We ran DFT-PBEsol on Sr2GeO2S2 (space group C2/m) and found that its formation enthalpy is -1.94 eV/atom.
We ran DFT-HSE06 on AuAg4 (space group I4/m) and found that its DOS within ~0.2 eV of EF is 0.213 states/eV per atom.
When In4AlP3SbAs (space group Cc) (P1 site ordering, fraction of unlike pairs = 100%) is calculated with PET-MAD-S 1.6 (machine-learned potential), the bulk modulus is 60 GPa.
We ran DFT-r2SCAN on Ba3OS2 (space group P-3m1) (P3m1 order with 17% unlike pairs) and found that its electron band mass is 0.46 mₑ.